First-principles data

At the r²SCAN+rVV10 level, C13H13F2NO5 (P-1, #2) shows a volume of 8.9 Å³ per atom. According to r²SCAN, MgIn2 (Cmcm) has an average Bader charge of Mg of 1.39 e and an average Bader charge of In of -0.69 e.